r2SCAN with semicore states predicts that an O atom (bonded to 2 In and 1 Ga at 1.86 to 2.21 Å) in InGaZnO4 (amorphous, low density, 4.75 g/cm³) (quenched structure 8, no defects) (remark: such values missed their lab check; a learned potential made the glass) has a ¹⁷O quadrupolar coupling constant C_Q of 5.03 MHz.